Simulation summary

When 1,3-CHD* on Ru(0001) precovered with 2.0 CH2CHCHCH2 nm⁻² (1.02 nm² cell, chd: 1,3-cyclohexadiene) is calculated with rev-vdW-DF2, the minimum bond length from adsorbed-species carbon to surface ruthenium is 2.18 Å, the minimum bond length from adsorbed-species hydrogen to surface ruthenium is 1.96 Å and the longest C-C bond length in the adsorbate is 1.52 Å.